Calculated properties

B6N5Sb in Cm by DFT-PBEsol -> density 3.969 g/cm³, mean distance to the nearest neighbour 1.575 Å, lattice constant a 19.81 Å, lattice constant b 2.566 Å, lattice constant c 4.310 Å, β of the conventional cell 101.4 °
CSe2 in Pbcn by HSE06+D3 -> density 2.755 g/cm³, mean distance to the nearest neighbour 1.687 Å, lattice constant a 6.311 Å, lattice constant b 8.308 Å, lattice constant c 7.815 Å, mean distance from the Se site to its first shell of neighbours 1.687 Å
MgCeRu2P2 in P-3m1 by DFT-r2SCAN -> density 7.243 g/cm³, mean distance to the nearest neighbour 2.546 Å, lattice constant a 4.136 Å, lattice constant c 6.633 Å, mean distance from the Ru site to its 3 nearest neighbours 2.440 Å
Ge3SnSSe3 in Cm by DFT-PBEsol -> density 5.615 g/cm³, mean distance to the nearest neighbour 2.654 Å, lattice constant a 13.41 Å, lattice constant b 3.951 Å, lattice constant c 6.860 Å, β of the conventional cell 99.78 °